Computed values

h-BN (space group P63/mmc), C on B's site next to a vacancy of N, at the measured lattice, charge -1, spin 1/2, about C1 symmetry by DD-PBE0 on HSE06 geometries (remark: this charge is never the stable one) -> net spin on all the B atoms 0.18 electrons, net spin on all the C atoms 0.63 electrons, net spin on all the N atoms 0.18 electrons